Relaxed structures from a DFT study of Pd on Si's site at the perfect 60° dislocation in Si (Fd-3m)

They can include metastable forms and reference structures, such as a clean host or a free molecule. Learned potentials proposed many of the starting structures, and made any amorphous part.

The defect in the dipole's cell (PdSi575, charge -2), relaxed in r2SCAN:
576
Lattice="18.2425 -18.9558 -1.0481 21.6862 18.9558 0.6063 0 0 15.3992" pbc="T T T"
Si 23.898 -0.377 -0.217
Si 26.065 0.498 -0.243
Si 17.622 -2.76 -0.067
Si 19.842 -16.198 0.013
Si 22.118 -15.388 0.023
Si 20.058 -6.71 0.046
Si 22.271 -5.906 0.042
Si 15.472 -3.599 0.004
Si 22.119 -3.539 -0.045
Si 24.334 -2.715 -0.028
Si 15.509 -15.438 0.072
Si 15.656 -13.086 0.138
Si 22.289 -13.022 0.071
Si 24.556 -12.253 0.109
Si 17.861 -12.247 0.09
Si 17.901 -9.887 0.106
Si 24.605 -9.858 0.104
Si 20.112 -9.074 0.08
Si 13.497 -6.837 0.145
Si 26.856 -6.623 0.112
Si 15.639 -5.952 0.085
Si 29.119 -3.251 0.124
Si 11.284 -3.182 0.142
Si 13.543 -9.156 0.177
Si 26.857 -9.053 0.16
Si 29.102 -5.721 0.172
Si 11.344 -9.89 0.344
Si 10.877 -0.933 0.327
Si 31.561 -2.626 0.381
Si 9.118 -6.148 0.48
Si 38.801 -0.433 0.521
Si 32.302 -0.333 0.53
Si 34.563 0.385 0.547
Si 6.902 -6.79 0.601
Si 9.127 -3.859 0.587
Si 34.977 2.724 0.738
Si 4.964 -2.739 0.756
Si 30.81 3.843 0.926
Si 33.036 6.758 0.889
Si 5.415 -0.403 0.97
Si 7.69 0.317 1.036
Si 1.139 0.42 0.976
Si 30.818 6.126 1.016
Si 8.395 2.625 1.132
Si 28.597 9.856 1.135
Si 29.232 0.79 1.327
Si 28.692 3.04 1.295
Si 10.833 3.294 1.337
Si 10.839 5.749 1.292
Si 26.464 6.767 1.293
Si 13.083 9.064 1.31
Si 26.406 9.098 1.283
Si 24.286 13.069 1.346
Si 17.672 5.91 1.425
Si 24.3 5.94 1.382
Si 13.088 6.638 1.354
Si 19.883 6.707 1.421
Si 19.829 9.069 1.396
Si 15.336 9.86 1.372
Si 22.04 9.878 1.37
Si 22.08 12.237 1.394
Si 15.384 12.251 1.376
Si 17.652 13.015 1.415
Si 24.432 15.423 1.419
Si 15.615 2.724 1.487
Si 22.311 2.751 1.524
Si 17.824 3.545 1.503
Si 24.456 3.593 1.464
Si 17.823 15.379 1.47
Si 20.098 16.187 1.48
Si 13.966 -0.459 1.669
Si 20.56 -0.406 1.702
Si 16.105 0.387 1.654
Si 22.746 0.414 1.697
Si 27.246 -0.286 1.757
Si 18.759 -3.562 1.873
Si 25.556 -3.49 1.932
Si 14.367 -2.81 1.923
Si 20.945 -2.753 1.858
Si 16.549 -16.245 1.978
Si 18.779 -15.395 1.951
Si 18.949 -13.036 2.004
Si 21.183 -12.227 1.997
Si 21.231 -9.86 2.004
Si 16.805 -9.096 2.037
Si 23.466 -9.067 2.019
Si 16.742 -6.742 2.01
Si 23.428 -6.688 1.979
Si 18.926 -5.922 1.963
Si 25.662 -5.872 2.015
Si 12.353 -3.909 2.046
Si 27.797 -2.607 1.993
Si 14.6 -12.264 2.073
Si 14.622 -9.927 2.098
Si 27.976 -9.91 2.104
Si 30.229 -6.605 2.126
Si 12.43 -6.192 2.123
Si 10.237 -9.168 2.307
Si 32.519 -5.887 2.253
Si 32.652 -3.507 2.302
Si 10.223 -6.866 2.367
Si 34.989 -2.77 2.362
Si 31.319 0.681 2.398
Si 5.853 -5.962 2.549
Si 8.105 -2.95 2.548
Si 35.543 -0.45 2.469
Si 37.794 0.375 2.474
Si 5.915 -3.631 2.648
Si 34.004 3.611 2.689
Si 10.829 -0.899 2.773
Si 31.801 2.945 2.784
Si 34.082 5.941 2.783
Si 2.18 -0.395 2.903
Si 4.46 0.418 2.939
Si 8.55 -0.665 2.956
Si 4.959 2.751 2.996
Si 29.723 6.828 2.983
Si 29.695 9.13 3.039
Si 7.298 3.477 3.059
Si 7.425 5.867 3.09
Si 27.566 6.015 3.215
Si 9.708 6.61 3.192
Si 11.96 9.915 3.213
Si 25.313 9.918 3.204
Si 25.334 12.251 3.249
Si 12.139 2.625 3.317
Si 27.669 3.683 3.31
Si 14.278 5.876 3.299
Si 21.007 5.916 3.349
Si 16.512 6.688 3.337
Si 23.191 6.732 3.305
Si 16.474 9.067 3.306
Si 23.132 9.084 3.287
Si 18.711 9.855 3.321
Si 18.76 12.221 3.337
Si 20.995 13.029 3.33
Si 18.989 2.748 3.448
Si 25.565 2.796 3.397
Si 14.385 3.493 3.375
Si 21.171 3.558 3.429
Si 21.169 15.387 3.394
Si 23.407 16.227 3.373
Si 12.676 0.304 3.495
Si 17.223 -0.422 3.616
Si 19.391 0.402 3.6
Si 23.931 -0.388 3.66
Si 26.098 0.487 3.662
Si 15.484 -3.602 3.848
Si 22.112 -3.548 3.805
Si 17.632 -2.765 3.788
Si 24.329 -2.735 3.824
Si 19.843 -16.196 3.866
Si 15.503 -15.439 3.916
Si 22.114 -15.382 3.874
Si 22.286 -13.019 3.921
Si 17.861 -12.251 3.94
Si 20.11 -9.079 3.928
Si 20.054 -6.714 3.893
Si 15.64 -5.957 3.94
Si 22.267 -5.915 3.891
Si 11.207 -3 3.856
Si 15.654 -13.083 3.98
Si 24.553 -12.253 3.957
Si 17.899 -9.89 3.956
Si 24.6 -9.863 3.953
Si 26.853 -9.065 4.011
Si 13.511 -6.875 4.049
Si 26.846 -6.641 3.964
Si 29.095 -5.757 4.028
Si 29.095 -3.309 3.978
Si 13.55 -9.186 4.056
Si 11.343 -9.91 4.199
Si 31.526 -2.653 4.212
Si 9.127 -6.097 4.32
Si 32.154 -0.336 4.313
Si 6.91 -6.753 4.446
Si 9.119 -3.797 4.412
Si 38.82 -0.443 4.387
Si 34.47 0.394 4.371
Si 4.989 -2.741 4.623
Si 34.965 2.725 4.581
Si 33.031 6.736 4.743
Si 1.131 0.424 4.828
Si 30.827 3.779 4.781
Si 5.513 -0.415 4.863
Si 30.814 6.078 4.866
Si 7.859 0.295 4.974
Si 8.426 2.631 4.993
Si 28.596 9.893 4.985
Si 10.844 5.753 5.146
Si 26.434 6.843 5.103
Si 26.393 9.157 5.112
Si 10.847 3.301 5.196
Si 24.297 5.945 5.223
Si 13.091 6.639 5.204
Si 13.083 9.064 5.16
Si 19.828 9.071 5.246
Si 15.338 9.853 5.225
Si 22.039 9.883 5.218
Si 15.387 12.241 5.231
Si 22.081 12.241 5.246
Si 24.293 13.062 5.201
Si 15.601 2.724 5.332
Si 28.732 2.967 5.281
Si 24.447 3.591 5.304
Si 17.666 5.907 5.275
Si 19.88 6.706 5.27
Si 17.655 13.006 5.268
Si 17.829 15.367 5.326
Si 24.447 15.42 5.281
Si 20.1 16.181 5.332
Si 22.3 2.755 5.363
Si 17.815 3.54 5.35
Si 13.833 -0.504 5.489
Si 20.547 -0.412 5.54
Si 16.001 0.376 5.483
Si 22.711 0.412 5.523
Si 18.758 -3.569 5.727
Si 20.941 -2.758 5.708
Si 27.259 -0.317 5.653
Si 16.54 -16.243 5.827
Si 18.774 -15.401 5.804
Si 23.421 -6.697 5.831
Si 18.93 -5.928 5.815
Si 12.281 -3.741 5.809
Si 25.544 -3.502 5.785
Si 14.369 -2.813 5.76
Si 27.792 -2.636 5.848
Si 18.944 -13.041 5.858
Si 14.611 -12.284 5.929
Si 21.179 -12.232 5.85
Si 21.225 -9.865 5.856
Si 16.807 -9.098 5.888
Si 23.462 -9.076 5.871
Si 16.747 -6.743 5.861
Si 12.382 -6.067 5.939
Si 25.655 -5.883 5.868
Si 14.636 -9.956 5.958
Si 27.976 -9.911 5.957
Si 30.229 -6.615 5.983
Si 10.241 -9.149 6.147
Si 32.516 -5.883 6.1
Si 32.645 -3.499 6.144
Si 10.215 -6.845 6.206
Si 34.984 -2.768 6.205
Si 35.499 -0.44 6.292
Si 37.77 0.377 6.311
Si 31.393 0.645 6.282
Si 5.868 -5.953 6.409
Si 8.167 -2.948 6.423
Si 29.107 0.879 6.39
Si 5.959 -3.62 6.514
Si 34.025 3.611 6.548
Si 34.089 5.94 6.637
Si 2.156 -0.393 6.742
Si 31.833 2.933 6.651
Si 4.418 0.429 6.754
Si 4.957 2.755 6.84
Si 29.715 6.844 6.814
Si 8.752 -0.722 6.915
Si 7.297 3.49 6.901
Si 7.423 5.875 6.937
Si 29.7 9.146 6.876
Si 27.507 6.169 7.034
Si 9.708 6.613 7.043
Si 27.58 3.886 7.08
Si 23.189 6.74 7.146
Si 23.133 9.091 7.134
Si 11.961 9.91 7.067
Si 25.32 9.911 7.07
Si 25.348 12.249 7.108
Si 12.143 2.593 7.176
Si 25.56 2.8 7.226
Si 14.383 3.482 7.229
Si 14.275 5.869 7.152
Si 21.007 5.917 7.197
Si 16.51 6.683 7.189
Si 16.472 9.062 7.159
Si 18.709 9.852 7.174
Si 18.757 12.218 7.192
Si 20.992 13.025 7.183
Si 21.161 15.383 7.247
Si 23.392 16.226 7.218
Si 18.982 2.748 7.294
Si 21.164 3.557 7.273
Si 17.206 -0.421 7.432
Si 12.742 0.276 7.421
Si 19.379 0.4 7.43
Si 23.818 -0.398 7.489
Si 25.957 0.448 7.464
Si 17.619 -2.762 7.632
Si 19.839 -16.202 7.72
Si 22.115 -15.391 7.727
Si 20.05 -6.719 7.747
Si 22.261 -5.919 7.743
Si 15.47 -3.6 7.703
Si 22.104 -3.555 7.656
Si 24.312 -2.733 7.67
Si 15.507 -15.444 7.777
Si 15.653 -13.091 7.841
Si 22.285 -13.026 7.773
Si 17.857 -12.252 7.793
Si 24.554 -12.259 7.811
Si 17.897 -9.893 7.808
Si 24.6 -9.867 7.806
Si 20.106 -9.081 7.781
Si 13.496 -6.838 7.845
Si 26.846 -6.642 7.816
Si 15.638 -5.953 7.785
Si 29.099 -3.302 7.832
Si 11.285 -3.181 7.842
Si 13.544 -9.157 7.877
Si 26.852 -9.067 7.863
Si 29.095 -5.755 7.882
Si 11.343 -9.889 8.043
Si 10.879 -0.932 8.027
Si 31.538 -2.643 8.063
Si 9.118 -6.144 8.182
Si 38.787 -0.433 8.246
Si 32.232 -0.34 8.206
Si 34.509 0.384 8.247
Si 6.902 -6.785 8.304
Si 9.128 -3.856 8.288
Si 34.974 2.717 8.441
Si 4.965 -2.739 8.458
Si 30.808 3.835 8.605
Si 33.035 6.76 8.584
Si 5.417 -0.404 8.672
Si 7.692 0.317 8.737
Si 1.131 0.416 8.691
Si 30.818 6.122 8.701
Si 29.047 0.921 8.842
Si 8.396 2.625 8.833
Si 28.594 9.863 8.839
Si 28.639 3.17 8.985
Si 10.834 3.293 9.038
Si 10.839 5.748 8.993
Si 26.43 6.821 9.006
Si 13.084 9.061 9.012
Si 26.39 9.138 8.992
Si 24.288 13.064 9.048
Si 24.429 3.604 9.125
Si 17.671 5.909 9.125
Si 24.283 5.952 9.069
Si 13.089 6.636 9.055
Si 19.883 6.707 9.12
Si 19.829 9.069 9.096
Si 15.337 9.858 9.076
Si 22.04 9.878 9.07
Si 22.081 12.236 9.096
Si 15.383 12.25 9.084
Si 17.652 13.015 9.121
Si 24.434 15.419 9.121
Si 15.614 2.724 9.187
Si 22.287 2.754 9.21
Si 17.822 3.544 9.202
Si 17.819 15.38 9.182
Si 20.096 16.186 9.187
Si 13.967 -0.46 9.37
Si 20.513 -0.413 9.4
Si 27.173 -0.287 9.404
Si 16.107 0.386 9.355
Si 22.68 0.412 9.388
Si 18.75 -3.568 9.574
Si 25.545 -3.487 9.629
Si 14.366 -2.812 9.623
Si 20.934 -2.757 9.557
Si 16.538 -16.248 9.687
Si 18.771 -15.398 9.656
Si 18.945 -13.039 9.707
Si 21.18 -12.229 9.699
Si 21.228 -9.862 9.706
Si 16.798 -9.103 9.738
Si 23.464 -9.069 9.72
Si 16.736 -6.749 9.711
Si 23.424 -6.69 9.68
Si 18.92 -5.928 9.665
Si 25.657 -5.872 9.716
Si 12.353 -3.911 9.746
Si 27.785 -2.598 9.685
Si 14.586 -12.275 9.774
Si 14.614 -9.937 9.798
Si 27.975 -9.913 9.809
Si 30.227 -6.615 9.834
Si 12.428 -6.194 9.823
Si 10.235 -9.172 10.007
Si 32.511 -5.877 9.956
Si 32.629 -3.489 10.006
Si 31.146 0.692 10.017
Si 10.222 -6.869 10.068
Si 34.967 -2.764 10.065
Si 8.107 -2.949 10.249
Si 35.456 -0.432 10.198
Si 37.739 0.379 10.188
Si 5.852 -5.961 10.253
Si 5.917 -3.631 10.35
Si 33.974 3.592 10.38
Si 10.832 -0.9 10.474
Si 31.767 2.912 10.466
Si 34.064 5.924 10.479
Si 2.185 -0.398 10.607
Si 4.463 0.418 10.641
Si 8.553 -0.664 10.657
Si 4.961 2.751 10.698
Si 29.718 6.815 10.675
Si 29.695 9.121 10.736
Si 7.299 3.476 10.761
Si 7.425 5.867 10.793
Si 27.539 6.06 10.913
Si 9.708 6.608 10.894
Si 11.96 9.908 10.918
Si 25.309 9.924 10.924
Si 12.141 2.624 11.018
Si 27.623 3.738 10.995
Si 14.28 5.875 11.001
Si 16.514 6.687 11.039
Si 23.187 6.731 11.005
Si 16.475 9.065 11.009
Si 23.13 9.083 10.988
Si 18.712 9.853 11.023
Si 18.761 12.218 11.039
Si 25.333 12.255 10.96
Si 20.997 13.025 11.033
Si 18.985 2.747 11.149
Si 25.523 2.834 11.055
Si 14.387 3.492 11.077
Si 21.167 3.559 11.127
Si 21.003 5.917 11.051
Si 21.17 15.384 11.097
Si 23.408 16.223 11.075
Si 12.679 0.303 11.197
Si 17.218 -0.425 11.324
Si 23.868 -0.384 11.329
Si 19.384 0.401 11.312
Si 26.004 0.522 11.267
Si 15.479 -3.609 11.549
Si 22.109 -3.545 11.504
Si 17.627 -2.77 11.49
Si 24.321 -2.718 11.517
Si 19.844 -16.196 11.565
Si 15.477 -15.443 11.617
Si 22.115 -15.38 11.574
Si 22.287 -13.017 11.621
Si 17.853 -12.253 11.64
Si 20.108 -9.078 11.629
Si 20.054 -6.714 11.594
Si 15.631 -5.967 11.641
Si 22.267 -5.91 11.591
Si 11.207 -3.002 11.556
Si 15.643 -13.087 11.68
Si 24.553 -12.25 11.658
Si 17.897 -9.892 11.656
Si 24.602 -9.859 11.654
Si 26.852 -9.06 11.713
Si 13.501 -6.89 11.749
Si 26.846 -6.634 11.664
Si 29.09 -5.751 11.727
Si 29.091 -3.3 11.666
Si 13.532 -9.206 11.756
Si 11.322 -9.943 11.897
Si 31.49 -2.624 11.913
Si 9.127 -6.099 12.02
Si 6.911 -6.759 12.146
Si 9.12 -3.798 12.113
Si 38.81 -0.44 12.077
Si 31.924 -0.265 12.052
Si 34.331 0.412 12.097
Si 4.99 -2.741 12.323
Si 34.929 2.723 12.285
Si 32.996 6.693 12.439
Si 1.125 0.426 12.522
Si 30.758 3.686 12.468
Si 5.519 -0.416 12.562
Si 30.775 6.007 12.555
Si 7.863 0.295 12.674
Si 8.429 2.631 12.693
Si 28.599 9.885 12.684
Si 10.845 5.752 12.847
Si 26.44 6.83 12.831
Si 26.397 9.148 12.827
Si 28.651 2.792 12.852
Si 10.848 3.301 12.896
Si 24.296 5.947 12.926
Si 13.092 6.638 12.906
Si 13.084 9.063 12.863
Si 19.829 9.067 12.949
Si 15.337 9.857 12.925
Si 22.041 9.877 12.922
Si 15.384 12.248 12.931
Si 22.083 12.237 12.948
Si 24.293 13.062 12.909
Si 15.604 2.723 13.035
Si 24.445 3.595 13.002
Si 17.668 5.905 12.977
Si 19.882 6.703 12.975
Si 17.653 13.009 12.966
Si 17.822 15.37 13.022
Si 24.449 15.419 12.984
Si 20.095 16.182 13.03
Si 22.299 2.759 13.063
Si 17.82 3.537 13.055
Si 13.833 -0.506 13.193
Si 27.225 -0.17 13.18
Si 16.001 0.374 13.19
Si 22.726 0.42 13.233
Si 20.558 -0.407 13.251
Si 18.76 -3.568 13.428
Si 20.944 -2.754 13.409
Si 16.535 -16.241 13.519
Si 18.771 -15.396 13.498
Si 21.183 -12.223 13.548
Si 23.44 -6.667 13.53
Si 18.93 -5.926 13.514
Si 12.28 -3.745 13.509
Si 25.575 -3.426 13.476
Si 14.368 -2.816 13.46
Si 27.84 -2.508 13.515
Si 18.947 -13.036 13.554
Si 14.6 -12.287 13.628
Si 21.235 -9.853 13.555
Si 16.804 -9.099 13.587
Si 23.473 -9.054 13.57
Si 16.746 -6.744 13.561
Si 12.379 -6.072 13.638
Si 25.679 -5.834 13.565
Si 14.631 -9.96 13.657
Si 27.978 -9.907 13.656
Si 30.229 -6.604 13.68
Si 10.237 -9.161 13.845
Si 32.513 -5.868 13.796
Si 32.636 -3.478 13.839
Si 10.213 -6.855 13.904
Si 34.978 -2.76 13.899
Si 35.478 -0.43 13.964
Si 37.758 0.382 13.994
Si 5.869 -5.956 14.107
Si 8.167 -2.949 14.123
Si 31.221 0.671 14.148
Si 5.96 -3.622 14.214
Pd 28.899 0.929 14.336
Si 33.993 3.603 14.252
Si 34.076 5.93 14.338
Si 2.161 -0.392 14.431
Si 4.421 0.431 14.448
Si 31.79 2.933 14.372
Si 4.96 2.757 14.537
Si 29.723 6.82 14.51
Si 8.752 -0.723 14.615
Si 7.298 3.492 14.6
Si 7.425 5.878 14.636
Si 29.699 9.126 14.572
Si 27.635 3.754 14.75
Si 27.545 6.069 14.723
Si 9.709 6.616 14.742
Si 23.137 9.084 14.839
Si 11.961 9.916 14.766
Si 25.325 9.904 14.779
Si 25.35 12.245 14.813
Si 12.143 2.593 14.876
Si 25.552 2.819 14.941
Si 14.384 3.482 14.93
Si 14.276 5.868 14.852
Si 21.012 5.914 14.903
Si 16.51 6.683 14.889
Si 23.197 6.731 14.858
Si 16.472 9.061 14.856
Si 18.708 9.852 14.872
Si 18.757 12.217 14.888
Si 20.991 13.024 14.881
Si 21.161 15.382 14.942
Si 23.391 16.229 14.915
Si 18.993 2.748 14.999
Si 21.179 3.555 14.983
Si 17.216 -0.419 15.137
Si 12.739 0.275 15.122
Si 19.394 0.401 15.141
